Computed values

[HSE06@PBE] trigonal InAl3P4 [P3m1]: computed minimum direct energy gap = 2.418 eV